Calculated properties

r2SCAN+rVV10 with HSE06 band edges run on CuRhO2 (11-20) grown on CuInSe2 (103) finished: valence band offset of the film with respect to the substrate = -0.229 eV, conduction band offset of the film with respect to the substrate = 1.32 eV
r2SCAN+rVV10 run on YSb (100)/bcc W (100) stack finished: work of separation per unit area = 3.73 J m⁻², minimum atom–atom distance between film and substrate = 2.89 Å, ΔΦ (film relative to the substrate) = -0.396 eV
r2SCAN+rVV10 run on Be (0001)/Bi2Te3 (0001) stack, fit 2 (remark: this method failed a lab check: work of separation) finished: work of separation per unit area = 0.315 J m⁻²
r2SCAN+rVV10 with HSE06 band edges run on Cmcm ScSi(111) on Fm-3m PbS(100) (remark: this method failed a lab check: a barrier's change between two metals on one substrate) finished: hole injection barrier = 0.848 eV